Computed values

We ran DFT (r2SCAN) on ZnLiKO2 (C2/m) (+3.6% uniaxial strain along [001]) and found that its average volume per atom is 13.0 Å3/atom.
When NaMg2AlSeS3 (Cm) (+2% biaxial strain in the (010) plane) is calculated with HSE06+BSE, the 589 nm refractive index with excitonic contributions included is 2.305.
We ran B3PW91 on pseudowollastonite-type strontium metasilicate (+2.4% uniaxial strain along [010]) and found that its computed E_gap is 6.70 eV.
When IrBa2N6 (Fm-3m) is calculated with DFT (r2SCAN) (remark: doubtful), the avg. 1NN shell distance (N site) is 1.936 Å.
When C7H7IN2O (P-1) is calculated with rVV10 (remark: without LO-TO splitting), the highest optical phonon frequency at Γ is 3175 cm⁻¹.
We ran PBE0-1/3 on ordered Cd0.2Hg0.6Mg0.2Se (R3m) (at 1.5 GPa) and found that its computed E_gap is 1.66 eV.
When Ni2ZrSb2 (I4/mmm) is calculated with LAK, the R(589 nm) is 50.39 %, the real refractive index (589 nm) is 2.982, the k at 589 nm is 2.861, the real refractive index (193 nm) is 1.654 and the k at 193 nm is 2.183.
We ran PBEsol+SOC on NiCuDyGe2 (I-4m2) (remark: doubtful) and found that its average DOS within approximately ±0.2 eV of the Fermi level is 1.812 states/eV per atom.